Calculated properties

crystal, symmetry, system, method, remark, result
SiHCl2 adsorbed on Si-terminated CoSi2(111) precovered with 2.7 Me-amd per nm², -, "1.49 nm² cell, Me-amd: N,N'-dimethylacetamidinate", optB88-vdW//rev-vdW-DF2, the same calculation in rev-vdW-DF2 missed its lab check on clean surfaces; the layer has a lower arrangement that the search missed; the clean surface's cell may differ in width, weakening of adsorption relative to the clean surface (positive if weaker) -0.33 eV
amorphous In-Ga-Zn oxide (In:Ga:Zn = 5:1:3), -, "mean spectrum of 8 random O atoms, defect-free, quenched sample 6, 1 eV broadening, energy scale calibrated to ZnO's measured peak", r²SCAN with half a core hole, such values missed their lab check; a learned potential made the glass, oxygen K-edge photoabsorption onset (defined by σ reaching 0.25 Mb) 531.53 eV; O K-edge XAS centroid (528–548 eV) 538.73 eV; energy of the 1st of 2 peaks in the oxygen K-edge X-ray absorption spectrum 534.3 eV; position of the 2nd of 2 oxygen K-edge absorption peaks 537.6 eV
the reaction MoOCl4* → MoOCl3* + Cl* on Si-terminated Mo3Si(110) precovered with 14.8 H per nm², -, 1.35 nm² cell, optB88-vdW//rev-vdW-DF2, "the same calculation in rev-vdW-DF2 missed its lab check on clean surfaces' barriers; the saddle has no imaginary mode on a rigid slab; the layer rearranges into a higher form than its reference, and a lower one may exist", ΔETS relative to the clean surface (gas-phase reference for both) 0.76 eV
reaction Ru(acac)2(CO)2(g) + AlCl3(g) + 7/2 H2(g) → RuAl(s) + CH3CCC(CH3)O(g) + CH3CHO(g) + CH3CCH(g) + 2 CO(g) + 3 HCl(g) + 2 H2O(g), -, acac: acetylacetonate, CCSD(T) with measured sublimation enthalpies and rev-vdW-DF2's formation energy of the solid, -, reaction enthalpy at 298 K 6.36 eV
amorphous Ga-Zn oxide (Ga:Zn = 5:1), -, "Ga atom (neighbours O at 1.90, 1.93, 2.00 and 2.08 Å; H at 1.63 Å; nearest metal Ga at 2.85 Å; 1.63 Å from the defect) at interstitial H (charge -1; as H on metal; nearest metals Ga at 1.6 Å, Ga at 1.6 Å, Ga at 2.9 Å, Ga at 3.0 Å and Ga at 3.3 Å)", HSE06 ΔSCF on r²SCAN geometries, "not checked against measurements; a learned potential made the glass; usually not the lowest form at this charge; without the cell's charged background, about 0.2 eV higher per unit of positive charge", ΔEB(Ga 2p) with respect to the pristine-film Ga average -0.02 eV
"reaction intermediate of Pt(CH₂CHCH₂)₂ + Si₂H₆ → PtH(CH₂CHCH₂) + CH₂CHCH₂SiH₂SiH₃ (ligand exchange, gas phase)", -, "spin singlet, Pt-C retained and Pt-H formed, other reacting bonds absent", ωB97X-D3(BJ), -, "S − ΣS(free reactants) at 298 K, 1 bar -151.9 J/(mol K); r(Pt–Si) for the extra bond linking the two reactants 2.33 Å; Pt–Si Mayer BO (additional inter-reactant bond) 0.83; Hirshfeld charge of the first reactant fragment 0.22 e"
zircon (ZrSiO₄), -, "defect pair of a vacant O site and a substitutional Al impurity at the Si site (VO–AlSi), lowest-energy structure taken separately for each charge", HSE06, the supercell may bias an open shell's anisotropy; not checked against measurements, "P_min (q = 0), lowest principal value of the elastic dipole tensor Pij (P > 0 for expansion) 0.6 eV; median of the three elastic dipole tensor eigenvalues for the defect with charge 0 (positive when the crystal tends to expand) 0.8 eV; maximum eigenvalue of the elastic dipole tensor Pij for q = 0 (positive = expansive) 7.3 eV"
"initially bare diamond(100), with symmetric dimers (2×1), after adsorbing 4.0 HCl per nm²", -, "removal of one surface atom as CCl2(g), 1.01 nm² slab cell", r²SCAN+rVV10, not checked against measurements; an upper bound; r2SCAN+rVV10's magnetism here may be an artefact, "removal energy at the easiest site found, with any ligands taken from the surface 9.37 eV"
one H atom on free-standing graphene with a Stone-Thrower-Wales defect, -, permeation TS, RPBE-D3(0) on r²SCAN+rVV10 geometries, bonds of the sheet break open, total magnetic moment 1 Bohr magnetons
ZnInGaO4, R3m, "Sr on Zn's site, ordered model, neutral, 1e20 defects/cm³, averaged over directions", r²SCAN + T-matrix and Boltzmann transport, "this method missed its lab check; the real, disordered material conducts heat much less well; probably a little high, from the phonon mesh", reduction in lattice thermal conductivity at room temperature 35 %; additional thermal resistivity at room temperature 22 m K/kW
transition state of the gas-phase oxidative addition Rh(Me-amd)(CO)2 + N2H4 → Rh(Me-amd)(NH2)2(CO)2, -, "singlet path; Me-amd: N,N'-dimethylacetamidinate", ωB97X-D3(BJ), spin-contaminated, imaginary frequency magnitude 685 1/cm; Hirshfeld charge of the first reactant fragment 0.05 e; absolute net spin density on the first-reactant fragment 0.33
3C-silicon carbide, -, "Pt in an interstitial position (Ptᵢ), defect charge +2, concentration 1e20 cm⁻³, carrier-phonon scattering not included", r²SCAN + T-matrix and Boltzmann transport, this method missed its lab check on dopants that give free carriers; the defect's scattering is probably a little low, ⟨τph-def⁻¹⟩ at 2 THz (IFC perturbation only) 0.29 ns⁻¹; ⟨τph-def⁻¹⟩ at 3 THz (IFC perturbation only) 1.7 ns⁻¹; ⟨τph-def⁻¹⟩ at 4 THz (IFC perturbation only) 6.7 ns⁻¹; ⟨τph-def⁻¹⟩ at 6 THz (IFC perturbation only) 67 ns⁻¹; ⟨τph-def⁻¹⟩ at 8 THz (IFC perturbation only) 190 ns⁻¹; ⟨τph-def⁻¹⟩ at 12 THz (IFC perturbation only) 140 ns⁻¹
amorphous Al2O3 on amorphous InGaZn4O7, -, O atom (bonded to 3 Zn at 1.84 to 2.28 Å and 1 In at 2.20 Å; 2.6 Å from the defect's centre; 2.8 Å into the amorphous InGaZn4O7 from the interface) at an O vacancy (charge +2; 2.2 Å into the amorphous InGaZn4O7 from the interface) in a stack, r²SCAN ΔSCF on HSE06 geometries, atoms' shifts narrowly missed their lab check; one small model of the interface, O 1s chemical shift relative to the same atom in the absence of the defect 1.09 eV
reaction Ta(CH₃)₃Cl₂* → Ta(CH₃)₃Cl* + Cl* on Si-terminated TaSi₂(101̄2) precovered with 6.5 CH₃ per nm², -, slab cell with a surface area of 1.53 nm², r²SCAN+rVV10//rev-vdW-DF2, "the same calculation in rev-vdW-DF2 missed its lab check on clean surfaces' barriers; the saddle has no imaginary mode on a rigid slab; the surface itself rearranges; the layer rearranges into a higher form than its reference, and a lower one may exist; it binds differently on the clean surface", ΔETS relative to the clean surface (gas-phase reference for both) 2.39 eV
gas-phase protolysis MnCp2 + CH3OH → Mn(CH3O)Cp + CpH, -, -, ωB97M-V//ωB97X-D3(BJ), -, Eckart tunneling coefficient of the highest-lying transition state at 100 °C 1; Eckart tunneling coefficient of the highest-lying transition state at 200 °C 1; Eckart tunneling coefficient of the highest-lying transition state at 300 °C 1; Eckart tunneling coefficient of the highest-lying transition state at 400 °C 1
crystalline GaSb (F-43m) containing 6.25 Cd_Ga impurities per hundred Ga sites (1.1×10²¹ cm⁻³), -, "r2SCAN+rVV10-optimized lattice of the undoped material, ordered uncharged dopants", r2SCAN, -, mean lattice strain Δa/a on cell relaxation 0.303 %; linear lattice strain per unit dopant concentration 2.75 Å^3
rocksalt magnesium oxide, -, "substitutional Ni impurity at the Mg site (NiMg), neutral defect with 2 unpaired electrons", r²SCAN + T-matrix, not checked against measurements; leaves out scattering by the defect's spin or reorientation, lowest phonon scattering resonance frequency (sharp or broad) from phase-shift analysis 6.6 THz
hexagonal lanthanum oxide, -, "defect pair of a vacant La site and a substitutional Ca impurity at the La site (VLa–CaLa), lowest-energy structure on the migration pathway", HSE06, the pair may not be bound; a rival form or path lies close; not checked against measurements, "lowest principal elastic dipole moment at charge -4 and EF = Ev (positive sign: defect expands the lattice) 5.2 eV; elastic dipole tensor, middle principal component, q = -4, EF at VBM, positive if the defect expands the lattice 11.5 eV; elastic dipole tensor, max. principal value (q = -4, EF at VBM, > 0 for expansion) 12.3 eV"
"aqueous conversion of [Hg(CH2N5)2(H2O)3] (square pyramidal, singlet, ligand bound by 2 ring N) to [Hg(CH2N5)2(H2O)] (T-shaped, singlet, ligand bound by 2 ring N)", -, "balanced by liquid water; ligand, in any protonation state: 5-aminotetrazolate", ωB97M-V/SMD//B3LYP-D4 with 12 explicit outer waters and a learned potential's vibrations, not checked against measurements; unsure by about 10 kJ/mol, ΔG°(25 °C) 21.0 kJ/mol
HfO₂-on-SiO₂ dielectric stack on the (110) surface of silicon, -, O atom (bonded to 4 Hf at 2.11 to 2.35 Å; 2.1 Å from the defect's centre; 1.6 Å into the amorphous HfO2 from the SiO2/HfO2 interface nearest the channel's upper face) at an O vacancy (charge 0; 3.5 Å into the amorphous HfO2 from the SiO2/HfO2 interface nearest the channel's upper face) in a stack, r²SCAN ΔSCF on HSE06 geometries, atoms' shifts narrowly missed their lab check; one small model of the interface; includes this model's interface dipole, O 1s BE shift vs. the mean BE inside defect-free a-SiO₂ on the channel's top surface -1.16 eV
"amorphous mixed oxide of indium, gallium and zinc in the atomic proportions 5:1:6", -, "O atom (bonded to 2 In and 1 Ga at 1.81 to 2.13 Å), melt-quench model no. 6, without defects", r²SCAN with semicore states, such values missed their lab check; a learned potential made the glass, ¹⁷O C_Q 4.64 MHz
a-Ga-Zn-O (cation ratio Ga:Zn = 1:1), -, "O atom (neighbours Ga at 1.91 Å (which has 4 O), Zn at 1.92 Å (4 O), Zn at 1.98 Å (4 O), Zn at 2.17 Å (4 O); 3.84 Å from the defect) at an O vacancy (charge 0; the missing O was bonded to 2 Ga and 1 Zn; nearest metals Ga at 1.5 Å, Ga at 1.7 Å, Ga at 3.5 Å, Ga at 3.6 Å and Zn at 3.6 Å)", HSE06 ΔSCF on r²SCAN geometries, not checked against measurements; a learned potential made the glass; includes a lasting rearrangement of the glass, ΔEB(O 1s) with respect to the pristine-film O average -0.25 eV
RhCl3 adsorbed on Rh(111) precovered with 9.9 O per nm², -, 1.01 nm² cell, rev-vdW-DF2, "this method missed its lab check on clean surfaces; the layer rearranges into a higher form than its reference, and a lower one may exist; the search may have missed a lower arrangement of the layer", adsorbate binding energy (negative = attractive) -2.47 eV
subsurface interstitial O under the Al-terminated NiAl(100) surface, -, "the most weakly bound atom of an adsorbed layer of 10.6 O atoms/nm² (7 per cell), with the others left on the surface, most stable site 2.15 to 4.3 Å deep", rev-vdW-DF2, "the layer reconstructs the surface, and other reconstructions may be lower; a whole plane shifted sideways, so it may depend on the slab's size; metastable, as a structure with another adatom moved lies lower", "O vibrational frequency (lowest of three modes, frozen lattice) 253 1/cm; O vibrational frequency (second highest of three modes, frozen lattice) 319 1/cm; O vibrational frequency (highest of three modes, frozen lattice) 345 1/cm"